DFT results

PET-OMAD-S (machine-learned potential) run on SrCaAuBi (F-43m) finished: atomic volume = 28.2 Å³ per atom
PET-OMat-S (machine-learned potential) run on HgBeS2 (Cm) finished: lowest Γ-point phonon frequency excluding acoustic modes (imaginary reported as negative) = 24.56 cm⁻¹
MS2 run on KRuF6 (R-3) finished: largest atomic spin magnetic moment = 2.143 μ_B
DFT (PBEsol) run on MgZr4Cu (P4/mmm) finished: atomic volume = 20.5 Å³ per atom
DFT (PBEsol) run on Cs2MnCl5Br (I4mm) finished: isotropic shear modulus μ (Hill approximation) = 6.39 GPa, VRH-averaged elastic modulus E = 16.18 GPa, C11 = 21.77 GPa, C12 = 5.79 GPa, C13 = 8.01 GPa, C33 = 16.79 GPa
DFT (PBEsol) run on La2TaNb3Co4 (C222) finished: K_0 = 126 GPa
DFT (r2SCAN) run on NaLiTeO4 (I-4), +2.4% uniaxial strain along [110] finished: atomic volume = 16.1 Å³ per atom
rev-vdW-DF2 run on SrCaGe2TeS3 (Pm) finished: formation energy from the elements = -1.15 eV/atom